Calculated properties

## monoclinic intermetallic Pt2Ag3 (P2/m, #10), neutral interstitial carbon (C(i)), Ag-rich case, periodic cell with 40 atoms
PET-OMat-S (machine-learned potential) results
formation energy: 1.4 eV

## orthorhombic BaZnO2 (barium zinc oxide) (Cmcm, #63), neutral oxygen self-interstitial (O(i)), 32-atom supercell, referenced to the pure elements
DFT-HSE06 results
remark: doubtful: it includes the strain energy of another functional's geometry
formation energy: 0.5 eV

## orthorhombic VSe5 (vanadium selenide) (Cmcm, #63), sheet, 2 ML
DFT (LDA) results
net magnetic moment: 0.2 μB per atom

## orthorhombic intermetallic Co2Pt6Ni(010) slab (Fmmm, #69), 16.8 Å thick
BEEF-vdW results
density of states within about 0.2 eV of the Fermi level: 1.013 states/eV per atom
spin polarisation near the Fermi level: -53.74 %
largest spin moment on one atom: 2.059 μB

## rhombohedral intermetallic Ba6Mg7 (R-3m, #166), indium-for-magnesium substitution (InMg) (3-fold site), site fraction 1/14
DFT (LDA) results
remark: doubtful: it includes the strain energy of another functional's geometry
substitution energy: -0.9 eV

## rhombohedral PbSnSSe (R-3m, #166)
HISS results
computed band gap: 0.4 eV

## rhombohedral InGa3N2Sb2 (R3m, #160), neutral antisite antimony on the indium sublattice (SbIn), 32-atom simulation cell
DFT-HSE06 results
density of states within about 0.4 eV of the Fermi level: 0.169 states/eV per atom

## monoclinic intermetallic Rh5Pt7 (C2/m, #12), iridium-for-platinum substitution (IrPt) (next to 6 Pt and 6 Rh), site fraction 1/21
DFT-PBEsol results
density of states within about 0.4 eV of the Fermi level: 1.537 states/eV per atom

## Cs2NaCrF6 (Fm-3m), (110) surface, 9.2 Å film
HSEsol results
ionization potential: 6.7 eV

## tetragonal intermetallic Hf2MnIr (P4/mmm, #123)
BEEF-vdW results
remark: doubtful: it includes the strain energy of another functional's geometry
formation energy: -0.7 eV per atom

## monoclinic In6AlP3As4 (Cm, #8), neutral antisite aluminum on the arsenic sublattice (AlAs) (site 3 of 4), 42-atom supercell, referenced to the pure elements
DFT-r2SCAN results
formation energy: 1.0 eV

## Ga2V2O7 (C2/m)
HISS results
computed band gap: 1.3 eV

## akimotoite (MgSiO3) (R-3), Y substituting for Mg, 1 in 8
DFT-r2SCAN results
lattice constant a: 4.774 Å
lattice constant c: 13.89 Å
mean distance from the doped site to its 6 nearest neighbours: 2.255 Å
change in volume per atom: 4.282 %

## trigonal SnGeSi4 (P3m1, #156)
DFT-PBEsol results
shear modulus (Hill average): 45.05 GPa
Young's modulus (Hill average): 112.6 GPa
elastic constant C11: 136.0 GPa
elastic constant C12: 49.00 GPa
elastic constant C13: 35.82 GPa

## triclinic BaBS3 (P1, #1), lanthanum-for-barium substitution (LaBa) (10-fold site), site fraction 1/6
DFT-HSE06 results
computed widest gap near the Fermi level: 2.358 eV
computed gap between filled and empty levels: 0.000 eV

## Hf4Ni3Cu (Pm)
DFT-r2SCAN results
density of states within about 0.4 eV of the Fermi level: 0.631 states/eV per atom

## tetragonal Sr2Rh4NiSb3 (strontium rhodium nickel antimonide) (P-4m2, #115), neutral strontium monovacancy (VSr), 30-atom simulation cell
DFT-r2SCAN results
density of states within about 0.4 eV of the Fermi level: 0.707 states/eV per atom
spin polarisation near the Fermi level: -13.52 %
largest spin moment on one atom: 0.812 μB

## rhombohedral Te4O9 (R-3, #148)
r²SCAN+rVV10 results
lattice constant a: 9.327 Å
lattice constant c: 14.47 Å
measured: a = 9.32, c = 14.486 Å (single crystal, X-ray diffraction)

## rhombohedral Cd7Se6Te (R3m, #160), neutral cadmium self-interstitial (Cd(i)), 42-atom supercell, referenced to the pure elements
DFT-HSE06 results
remark: doubtful: it includes the strain energy of another functional's geometry
formation energy: 2.2 eV

## monoclinic LiBa2ReN4 (lithium barium rhenium nitride) (P21/m, #11), tungsten-for-rhenium substitution (WRe), with 12.5% tungsten
HISS results
remark: doubtful
computed widest gap near the Fermi level: 1.940 eV

## tetragonal intermetallic CaAuZn3(100) slab (I4mm, #107), 8.1 Å thick
HSE03 results
work function: 3.5 eV

## hexagonal intermetallic Mg3Ru2Ga3 (P-62m, #189), neutral ruthenium monovacancy (VRu), 24-atom supercell, referenced to the pure elements
DFT-HSE06 results
remark: doubtful: it includes the strain energy of another functional's geometry
formation energy: 1.0 eV

## cubic NaAu3ZrTe4 (sodium gold zirconium telluride) (P-43m, #215), neutral antisite zirconium on the sodium sublattice (ZrNa), 36-atom supercell, referenced to the pure elements
DFT-PBEsol results
remark: doubtful
formation energy: 2.6 eV

## trigonal intermetallic Y3Rh2AuIn3 (P31m, #157), neutral antisite gold on the rhodium sublattice (AuRh), 27-atom simulation cell
HISS results
density of states within about 0.4 eV of the Fermi level: 0.488 states/eV per atom